Q: What does optB88-vdW give for As2SSeBrCl (Pm) (remark: doubtful: it includes the strain energy of another functional's geometry)?
A: The enthalpy of mixing ΔH_mix from the P21/m end members As2SSeBr2 and As2SSeCl2 is 1.938 meV/atom.